DFT results

| Crystal | Space group | Method | Result |
|---|---|---|---|
| TlPbPS4 | Pnma | r²SCAN+rVV10 | lowest optical vibration -29 cm⁻¹; highest vibration at Γ, with the longitudinal shift 575 cm⁻¹ |
| scheelite-type sodium perrhenate | - | r²SCAN+rVV10 | lowest optical vibration 82 cm⁻¹; highest vibration at Γ, with the longitudinal shift 992 cm⁻¹; frequency of Na with the other atoms held 159 cm⁻¹ |
| PbBr2 | Fm-3m | r²SCAN+rVV10 | lowest optical vibration 53 cm⁻¹; top vibration frequency 135 cm⁻¹ |
| BaAu2GeS4 | I222 | r²SCAN+rVV10 | lowest optical vibration 38 cm⁻¹; highest vibration at Γ, with the longitudinal shift 388 cm⁻¹ |
| lead magnesium selenide PbMgSe2 | Pmmn | r²SCAN+rVV10 | lowest optical vibration -66 cm⁻¹; highest vibration at Γ, with the longitudinal shift 289 cm⁻¹ |
| YCuOSe | P4/nmm | r²SCAN+rVV10 | lowest optical vibration 62 cm⁻¹; highest vibration at Γ, with the longitudinal shift 586 cm⁻¹; total width of the hyperbolic ranges 260 cm⁻¹ |
| lead(II) iodide | P-62m | r²SCAN+rVV10 | lowest optical vibration -41 cm⁻¹; top vibration frequency 120 cm⁻¹ |
| cesium yttrium mercury selenide CsYHgSe3 | Cmcm | r²SCAN+rVV10 | lowest optical vibration 34 cm⁻¹; highest vibration at Γ, with the longitudinal shift 216 cm⁻¹; total width of the hyperbolic ranges 96 cm⁻¹; lowest polar vibration 44 cm⁻¹ |
| Tl2HfSe3 | P21/m | r²SCAN+rVV10 | lowest optical vibration 29 cm⁻¹; highest vibration at Γ, with the longitudinal shift 217 cm⁻¹; frequency of Tl in step with its own copies 50 cm⁻¹ |
| sodium lead bismuth telluride NaPb2BiTe4 | P2/m | r²SCAN+rVV10 | lowest optical vibration -61 cm⁻¹; highest vibration at Γ, with the longitudinal shift 171 cm⁻¹ |
| beryllium tin fluoride Be2SnF6 | C2 | r²SCAN+rVV10 | lowest optical vibration 93 cm⁻¹; highest vibration at Γ, with the longitudinal shift 960 cm⁻¹; total width of the hyperbolic ranges 407 cm⁻¹ |
| tetragonal TlInTe2 | I4/mcm | r²SCAN+rVV10 | lowest optical vibration 22 cm⁻¹; highest vibration at Γ, with the longitudinal shift 189 cm⁻¹ |
| sodium calcium tin telluride Na2CaSnTe4 | I-42m | r²SCAN+rVV10 | lowest optical vibration 57 cm⁻¹; highest vibration at Γ, with the longitudinal shift 200 cm⁻¹; frequency of Na in step with its own copies 106 cm⁻¹ |
| zirconyl carbonate | Amm2 | r²SCAN+rVV10 | lowest optical vibration 205 cm⁻¹; highest vibration at Γ, with the longitudinal shift 1648 cm⁻¹; total width of the hyperbolic ranges 613 cm⁻¹ |
| thallium calcium bromide Tl4CaBr6 | C2/m | r²SCAN+rVV10 | lowest optical vibration 14 cm⁻¹; top vibration frequency 214 cm⁻¹ |
| ZnTi(BO3)2 | R-3 | r²SCAN+rVV10 | lowest optical vibration 169 cm⁻¹; highest vibration at Γ, with the longitudinal shift 1390 cm⁻¹; total width of the hyperbolic ranges 521 cm⁻¹ |